{"formula": "amorphous mixed oxide of indium, gallium and zinc in the atomic proportions 10:1:1", "case": "In atom (bonded to 5 O; 3.17 Å from the defect) at interstitial H (charge -1; as H on metal; nearest metals In at 1.8 Å, Zn at 2.2 Å, In at 2.8 Å, In at 3.2 Å and In at 3.2 Å)", "xc": "HSE06 on r2SCAN geometries", "remark": "such values missed their lab check, which had only other elements; a learned potential made the glass; usually not the lowest form at this charge; includes a lasting rearrangement of the glass", "indium-115 quadrupolar coupling C_Q [MHz]": 254}
{"formula": "one Cs atom on defect-free freestanding single-layer GaSe", "case": "where the atom settles on the sheet", "xc": "r2SCAN+rVV10", "net Bader charge of Cs [e]": 0.88, "closest Cs–Se distance [angstrom]": 3.55}
{"formula": "bare InP(110)", "case": "O atom (bonded to P of the surface; accepting an H bond from O) of reacted H2O2 (split into O (on P) and H2O (on In)), coverage 0.68 per nm²", "xc": "HSE06 ΔSCF on r2SCAN+rVV10 geometries", "remark": "its lab check passed, but had no case like this; other products may be lower", "BE(O 1s) relative to E_vac of the surface prior to adsorption (single-line experimental calibration) [eV]": 534.52}
{"formula": "the reaction SiH3N(CH3)2* → SiH2N(CH3)2* + H* on Ni/Si-terminated NiSi(111) precovered with 8.6 CO per nm²", "case": "1.16 nm² cell", "xc": "RPBE//rev-vdW-DF2", "remark": "the barrier may be too high, as the path starts above the reactants' lowest state; the surface itself rearranges; the layer rearranges into a higher form than its reference, and a lower one may exist", "apparent activation energy relative to the gas-phase reactant [eV]": 1.57}
{"formula": "baddeleyite (zirconium dioxide)", "case": "nitrogen–fluorine defect pair (N_O–F_O), charge +1, spin 1/2, on the O site with 3 Zr at a mean 2.09 Å and the O site with 3 Zr at a mean 2.09 Å, about C1 symmetry, nucleus: Zr with 6 O at 2.06 to 2.30 Å and 1 N at 2.15 Å, 2.15 Å from the atom with the most spin", "xc": "DD-PBE0 on HSE06 geometries", "remark": "this charge is never the stable one", "C_Q(⁹¹Zr) [MHz]": -22.6, "Voronoi spin population of the atom [electrons]": 0.006}
{"formula": "fluorinated anatase TiO2(101), with 5.2 terminal F and 5.2 bridging F per nm², after adsorbing 1.7 HF per nm²", "case": "reaction HF(g) → HF(surface, split or whole), 1.16 nm² cell", "xc": "r2SCAN+rVV10", "remark": "not checked against measurements; a rebuilt layer, which a real surface needn't reach", "average reaction energy from zero to this coverage [eV]": -0.59, "ΔE_r averaged over the coverage interval starting at 0.9 nm⁻² and ending at this coverage [eV]": -0.94}
{"formula": "surface reaction CCHCHCHC* → CCHCHCC* + H* on aluminum-terminated D023-ZrAl3(110)", "xc": "r2SCAN+rVV10//rev-vdW-DF2", "remark": "not checked against measurements", "reaction energy for separately adsorbed reactants and products [eV]": 0.18}
{"formula": "aluminum nitride", "case": "oxygen–hafnium defect pair (O_N–Hf_Al), charge -1, spin 1/2, about Cs symmetry, nucleus: Al with 4 N at 1.86 to 1.90 Å, 3.32 Å from the atom with the most spin, mean of 2 alike", "xc": "hybrid DFT (HSE06)", "remark": "the isotropic part lacks core polarization", "smallest-magnitude principal value of the ²⁷Al hyperfine tensor [MHz]": 25.5, "intermediate-magnitude principal value of the ²⁷Al hyperfine tensor [MHz]": 25.8, "principal ²⁷Al hyperfine coupling of largest magnitude [MHz]": 30.3}
{"formula": "amorphous mixed oxide of indium, gallium and zinc in the atomic proportions 1:3:6", "case": "O atom (bonded to 1 Ga and 3 Zn; 2.74 Å from the defect) at an O vacancy with one H 2.9 Å away (charge -1; as H on metal; the missing O was bonded to 1 Ga and 2 Zn; the metals nearest to the vacant site are Ga at 1.5 Å, Zn at 1.7 Å, Zn at 1.8 Å, Zn at 2.7 Å and Ga at 3.3 Å)", "xc": "HSE06 on r2SCAN geometries", "remark": "such values missed their lab check; a learned potential made the glass; metals trap two of the electrons, and in HSE06 such forms are almost never as stable as charge +1", "¹⁷O quadrupole coupling constant (C_Q) [MHz]": 2.33}
{"formula": "a-In-Ga-O (cation ratio In:Ga = 1:2)", "case": "O atom (bonded to 3 Ga; 2.99 Å from the defect) at an O vacancy with one H 4.3 Å away (charge +1; as H on metal; the missing O was bonded to 1 In and 2 Ga; the metals nearest to the vacant site are Ga at 1.9 Å, In at 2.0 Å, Ga at 2.3 Å, In at 2.9 Å and Ga at 3.5 Å)", "xc": "DFT (r2SCAN)", "remark": "not checked against measurements; a learned potential made the glass; without the cell's charged background, about 0.2 eV higher per unit of positive charge; with the core hole its sign may differ", "initial-state oxygen 1s core-electron binding energy minus its mean value in the film without defects [eV]": 0.04, "O 1s BE shift (initial state only, same atom, defective minus pristine) [eV]": -0.01}
{"formula": "Ir(111), with a quarter layer of O in fcc hollows (2×2)", "case": "N atom (in C3H9AlN; bonded to 3 C and Al) of reacted AlH3(NMe3) (split into C3H11AlN (on Ir and O) and H (on Ir)), coverage 0.98 per nm²", "xc": "RPBE ΔSCF on r2SCAN+rVV10 geometries", "remark": "its lab check passed, but had no case like this; other products may be lower; the hole is probably overscreened in this small cell", "N 1s binding energy (referenced to the Fermi level, calibrated to one measured line) [eV]": 401.67}
{"formula": "excess Mo atom in non-crystalline SrTiO3", "case": "q = +2, E_F = E_g/2 above the VBM, average of the lowest-energy sites of all cells", "xc": "r2SCAN+rVV10 on r2SCAN geometries", "remark": "not checked against measurements; a learned potential made the glass; charge or spin leaves the guest in some cells", "insertion energy relative to bulk Mo [eV]": 0.46, "E_sol vs. isolated Mo atom [eV]": -5.53}
{"formula": "a-In-Zn-O (cation ratio In:Zn = 2:1)", "case": "O atom (bonded to 3 In; 3.04 Å from the defect) at an O vacancy holding one H (charge +1; as H on metal; the missing O was bonded to 3 In; nearest metals In at 2.0 Å, In at 2.3 Å, In at 3.4 Å, In at 3.6 Å and In at 3.8 Å)", "xc": "HSE06 on r2SCAN geometries", "remark": "such values missed their lab check; a learned potential made the glass", "¹⁷O quadrupole coupling constant (C_Q) [MHz]": 5.77}
{"formula": "hexagonal silicon carbide", "sg": "P63mc", "case": "lattice C atom given an initial recoil energy, polytype 4H, site: one of the inequivalent positions, coordination: 4 Si, cell: 192 atoms at 0 K, recoil direction: [-1 0.52 0.48 0.73], angle to bonded-neighbor direction: 45°, impact parameter: 0.9 Å to Si lying 4.3 Å ahead", "xc": "r2SCAN molecular dynamics", "remark": "not checked against measurements; from the kinematics of one head-on collision with a free atom", "threshold Xe ion energy for any lasting displacement damage [eV]": 84.6, "threshold electron energy for any lasting knock-on damage [keV]": 127}
{"formula": "Sc(OH)F(H2O)-OSc(OH)2(H2O) dissolved in water", "case": "starting species, no attack yet on the dash-marked bond", "xc": "ωB97M-V/SMD//B3LYP-D4", "Sc–O(leaving group) Wiberg bond index": 0.48, "net atomic charge of the scandium centre from intrinsic atomic orbitals [e]": 1.51, "IAO partial charge of the leaving oxygen atom [e]": -0.85, "energy of the highest occupied molecular orbital [eV]": -10.914, "LUMO energy (may be a diffuse state) [eV]": 0.464}
{"formula": "dissociation of adsorbed Si2H6 into SiH3SiH2* and H* on the Ru/Si-terminated (110) surface of CsCl-type RuSi at an extra Si precoverage of 14.4 nm⁻²", "case": "surface cell area 0.97 nm²", "xc": "RPBE//rev-vdW-DF2", "remark": "it binds differently on the clean surface", "change in transition-state energy from the clean surface, with both energies relative to the gas [eV]": 2.23}
{"formula": "2H-WSe2", "sg": "P63/mmc", "case": "interstitial Mo", "xc": "hybrid DFT (HSE06)", "remark": "a lower state may be missing; a charge may not be stable; this method missed its lab check", "maximum stable charge state [e]": 3, "lower end of the stable charge-state range [e]": -1}
{"formula": "amorphous mixed oxide of indium, gallium and zinc in the atomic proportions 3:2:1", "case": "O atom (bonded to 4 In at 2.17 to 2.23 Å), non-defective cell, melt-quench realization 8", "xc": "HSE06 on r2SCAN geometries", "remark": "such values missed their lab check; a learned potential made the glass", "¹⁷O quadrupole coupling constant (C_Q) [MHz]": -2.23}
{"formula": "amorphous mixed oxide of indium, gallium and zinc in the atomic proportions 4:1:1", "case": "O atom (bonded to 2 In and 1 Ga; 3.45 Å from the defect) at interstitial H (charge -1; as H on metal; nearest metals Ga at 1.6 Å, In at 2.8 Å, In at 3.1 Å, In at 3.3 Å and Ga at 3.3 Å)", "xc": "DFT (r2SCAN)", "remark": "not checked against measurements; a learned potential made the glass; usually not the lowest form at this charge; without the cell's charged background, about 0.2 eV higher per unit of positive charge; with the core hole its sign may differ", "initial-state oxygen 1s core-electron binding energy minus its mean value in the film without defects [eV]": 0.29, "O 1s BE shift (initial state only, same atom, defective minus pristine) [eV]": -0.03}
{"formula": "free-standing HfO2 slab (parent phase: monoclinic P21/c, orientation: (111), cation layers: 5)", "case": "49 Å² surface cell, 3 HCl added to each of the top and bottom faces", "xc": "one-shot HSE06 on r2SCAN+rVV10 orbitals and geometries", "remark": "this method missed its lab check; sensitive to the arrangement of H; the k-mesh can miss a band edge", "IP (bulk VBM, average of both sides) [eV]": 9.79}
{"formula": "alpha-quartz SiO2", "sg": "P3221", "case": "Zr on Si's site next to a vacancy of O, in its lowest form at each charge", "xc": "hybrid DFT (HSE06)", "remark": "the supercell may bias an open shell's anisotropy; not checked against measurements", "defect level E(0/-1) − E_v, hydrostatic strain with ΔV/V₀ = -1.5% [eV]": 6.743, "defect level E(0/-1) − E_v, hydrostatic strain with ΔV/V₀ = +1.5% [eV]": 6.731, "ε(0/-1) − E_VBM at -2% biaxial (001) strain [eV]": 6.749, "ε(0/-1) − E_VBM at +2% biaxial (001) strain [eV]": 6.675, "ε(0/-1) − E_VBM for the lowest-energy orientation under [100] uniaxial stress at -1% strain [eV]": 6.755, "ε(0/-1) − E_VBM for the lowest-energy orientation under [100] uniaxial stress at +1% strain [eV]": 6.729}
{"formula": "the gas-phase ligand exchange MoOCl3 + SiH2Cl2 → MoH(O)Cl2 + SiHCl3", "xc": "ωB97X-D3(BJ)", "d(Mo-Cl) for the reacting bond of reactant 1 [angstrom]": 2.24, "Mayer bond order in reactant 1 of the Mo–Cl bond involved in the reaction": 1.09, "Mo partial charge in the first reactant (Hirshfeld scheme) [e]": 0.76, "length of the reacting Si–H bond in the second reactant [angstrom]": 1.47, "Mayer bond order in reactant 2 of the Si–H bond involved in the reaction": 0.94, "Hirshfeld charge of the silicon atom in the second reactant [e]": 0.35}
{"formula": "amorphous In-Ga oxide (In:Ga = 1:5)", "case": "Ga atom (with a share of the trapped electrons; neighbours O at 1.93, 1.94 and 2.00 Å; nearest metal Ga at 2.41 Å; 2.58 Å from the defect) at interstitial H (charge -1; as a hydroxyl; nearest metals Ga at 2.3 Å, Ga at 2.5 Å, Ga at 2.6 Å, Ga at 2.7 Å and Ga at 2.9 Å)", "xc": "LAK ΔSCF on r2SCAN geometries", "remark": "not checked against measurements; a learned potential made the glass; metals trap two of the electrons, and in HSE06 such forms are almost never as stable as charge +1; includes a lasting rearrangement of the glass; without the cell's charged background, about 0.2 eV higher per unit of positive charge", "ΔE_B(Ga 2p) with respect to the pristine-film Ga average [eV]": -0.46}
{"formula": "amorphous In-Zn oxide (In:Zn = 1:5)", "case": "Zn atom (bonded to 5 O at 1.99 to 2.14 Å), defect-free, quenched sample 4", "xc": "DFT (r2SCAN)", "remark": "such values missed their lab check; a learned potential made the glass", "electric quadrupole interaction constant C_Q(⁶⁷Zn) [MHz]": -8.9, "quadrupole asymmetry parameter η": 0.85}